compound, space group, method, average volume per atom [Å³ per atom]
SmCo2Sn4, #63, DFT-PBE, 20.8